With DFT-HSE06, we obtain for W₂VGeSi₅ (I4mm) a density of states within about 0.2 eV of the Fermi level of 0.196 states/eV per atom.
Calculations on Ge substituting for Si in LaMo2Si2C (P4/mmm) (1 in 8) with DFT (LDA) yield a density of states within about 0.4 eV of the Fermi level of 0.534 states/eV per atom.
Calculations on Y4Si3Ge3 (Cm) with mBEEF yield a density of states within about 0.4 eV of the Fermi level of 0.323 states/eV per atom.
Calculations on InAgMg₂S₄ (Cm) with DFT-r2SCAN yield a lattice constant a of 14.78 Å, a lattice constant b of 4.063 Å, a lattice constant c of 7.053 Å, a density of 3.527 g/cm³, a mean distance to the nearest neighbour of 2.444 Å and a β of the conventional cell of 117.4 °.
With DFT-PBEsol, we obtain for Sb substituting for Ru (Sb_Ru) in AlRu₂Nb (Fm3̄m) (Sb doping level: 12.5%) a density of states within about 0.4 eV of the Fermi level of 0.668 states/eV per atom.
With DFT-r2SCAN, we obtain for a neutral Ga vacancy (3-fold site) in Ba2Sr3InGa5 (P-6m2) (33-atom cell) a density of states within about 0.4 eV of the Fermi level of 0.527 states/eV per atom.
Calculations on neutral H at an interstitial site (Hᵢ) in TiHfSi₄ (Pmma) (48-site supercell) with DFT-r2SCAN yield a largest shift of a host atom of 0.136 Å.
With rev-vdW-DF2, we obtain for a neutral Pt vacancy (5-fold site) in Ca2Pt3InAl4 (P-4m2) (30-atom cell) a density of states within about 0.4 eV of the Fermi level of 0.482 states/eV per atom.
With HSE12, we obtain for the (11-20) surface of ScAlN2 (P3m1) (8.3 Å film) an ionization energy of 5.3 eV.
Calculations on MoReS4 (Pmmn) with DFT (LDA) yield a calculated band gap of 0.0 eV.
Calculations on Zn₂GeSiN₄ (Pm) with DFT (LDA) yield a calculated widest gap near the Fermi level of 0.908 eV and a calculated gap between filled and empty levels of 0.908 eV.
Calculations on a neutral Se interstitial in PdTeSe (P21/m) (48-atom cell, from the pure elements) with PET-OMat-S (machine-learned potential) yield a defect formation energy of 1.5 eV.